- bare Ru(0001) surface, reaction Hf(NO3)4 → HfN4O12* (with its ring open) at a full inhibitor layer of aniline (bound by aniline → C6H6N* + ½ H2; 1.9 per nm²), supercell area 1.57 nm², p_gas = 10 Pa: transition-state theory on optB88-vdW//r²SCAN+rVV10 (remark: not checked against measurements; from a constrained structure, not a true saddle; with estimated vibrations) activation energy for reaction out of the adsorbed state from the Arrhenius equation at 250 °C 0.01 eV, log10 k_fwd (k_fwd in s⁻¹, adsorbed reactant) at 250 °C 13.0, log10 of the rate constant of the reverse reaction in s⁻¹ at 250 °C -0.7, log10 of the reaction probability per surface collision at 250 °C 0.0
- HfSiO4/Si(001), Si atom (bonded to 4 O at 1.60 to 1.63 Å; 7.6 Å into the amorphous HfSiO4 from the interface) in a stack: HSE06 ΔSCF (remark: atoms' shifts narrowly missed their lab check; one small model of the interface; the frozen core made Si's shifts 12% too large in test molecules; includes this model's interface dipole) ΔEB(Si 2p) referenced to the average line position inside the silicon 3.18 eV
- bare amorphous InGaZnO4, etch step COF2(g) → COF (on 1 Ga and 1 O) + F (on 2 Zn) (COF2 breaking its C-F bond), 1.16 nm² cell: HSE06-D3(BJ)//r²SCAN+rVV10 (remark: one patch of a glass that a learned potential made; the saddle covers only a later part of the step) computed band gap of the thin slab at the transition state, including surface states 3.04 eV
- the gas-phase dissociative ionization e⁻ + TaF4(OtBu) → TaF3(OtBu)⁺ + F + 2 e⁻: B2GP-PLYP-D3(BJ)//ωB97X-D3(BJ) (remark: not checked against measurements) 0 K thermochemical limit for the reaction 12.33 eV
- gaseous acetylacetone (enol) (Hacac), O atom (bonded to C; accepting an H bond from O), isolated gas-phase molecule: r²SCAN on r²SCAN+rVV10 geometries ground-state Bader charge of O -1.18 e, atoms-in-molecules (AIM) charge on O with the core vacancy present and its charge counted -0.69 e
- hydroxylated monoclinic HfO2(-111), with 2.3 terminal OH and 2.3 bridging OH per nm², C atom (bonded to 3 H and N; one of 6 alike) of intact adsorbed SiH(NMe2)3, coverage 0.76 per nm²: HSE06 ΔSCF on r²SCAN+rVV10 geometries (remark: not checked against measurements) C 1s core-level shift relative to C bonded to 3 H and N in gas-phase SiH(NMe2)3 -0.58 eV
- cubic scandium trialuminide (space group #221), Ni substituting for Sc in an off-center position: LAK + defect scattering theory (remark: not checked against measurements) dilute-limit defect resistivity per at.% 19.1 μΩ cm per at.%
- cubic platinum dialuminide (space group #225), O substituting for Al in an off-center position: r²SCAN (remark: a host atom left its site as it relaxed) defect relaxation volume (192-site supercell) 1.8 Å3, separation between the defect atom and its nearest Al neighbour 1.80 angstrom, displacement of the O defect atom from its site center 1.32 angstrom, QTAIM charge of the O defect atom -1.51 e
- Na interstitial in a-Si4O5N2, EF = E_CBM − Eg/2: r²SCAN (remark: not checked against measurements; a learned potential made the glass) ground-state charge state 1 e
- isolated slab with 5 metal-atom layers built from bulk P21/c ZrO2 in the (111) orientation, 4 × (O → 2 F) per face per cell, cell area 49 Å²: one-shot HSE06 on r²SCAN+rVV10 orbitals and geometries (remark: not checked against measurements; the k-mesh can miss a band edge) VBM depth below the mean vacuum level of the two faces 10.57 eV, depth of the conduction band minimum below the vacuum level, averaged over both faces 5.09 eV, computed bandgap energy (counting any surface states) 5.48 eV
- Rh2Ga9 (space group Pc), r2SCAN structure, axes b < a < c: HSE06 + Boltzmann transport with a constant mean free path (remark: not checked against measurements) orbital MR (B ⊥ I, Bλ = 100 T nm, three-axis average) 3.0 %, orbital MR (B ⊥ I, Bλ = 1000 T nm, three-axis average) 65 %, longitudinal Lorentz-force magnetoresistance Δρ/ρ0 (three-axis mean, B × mean free path = 100 T nm) 1.3 %, longitudinal Lorentz-force magnetoresistance Δρ/ρ0 (three-axis mean, B × mean free path = 1000 T nm) 24 %
- cubic iridium (space group #225), migration of a substitutional Zn impurity atom into a neighboring V_Ir, hop length 2.72 Å, hop vector (0, 0.5, 0.5) in units of the lattice vectors a, b, c: r²SCAN + a wind-force scattering model (remark: this method missed its lab check; its sign is often wrong in transition metals) K (= Z*w·ρ, j ∥ jump direction, negative along the electron flow) 30 μΩ·cm